DFT results

With PW91, we obtain for orthorhombic Ta₂NbCN₂ in Amm2 (remark: doubtful: it includes the strain energy of another functional's geometry) an energy of mixing from Ta3CN2 and Nb3CN2 in the Amm2 structure of -13.38 meV/atom.
Calculations on monoclinic Ta₃Nb₃C₂N₄ in Cm with PBEsol (remark: doubtful: it includes the strain energy of another functional's geometry) yield an energy of mixing from Ta3CN2 and Nb3CN2 in the Amm2 structure of -0.774 meV/atom.